Calculated properties

## OH-terminated α-cristobalite SiO₂(101) with 4.9 single Si-OH groups per nm², band of the bend of OH bonded to Ru and Si (one mode per cell) at the reacting site before the step O-Ru(C5H5)* + H2O + H2O → O-Ru(OH)* + CpH + H2O (earlier: RuCp2 binds at O-H and loses Cp as CpH), slab model with a cell area of 1.6 nm²
PBEsol results
remark: not checked against measurements
IR intensity per cell from the dynamic dipole normal to the surface: 7.8 km/mol